{"formula": "YIrGa4", "sg": "#51", "xc": "r2SCAN", "average Bader volume of Y [Å³]": 16.1, "average Bader volume of Ir [Å³]": 22.4, "average Bader volume of Ga [Å³]": 17.2}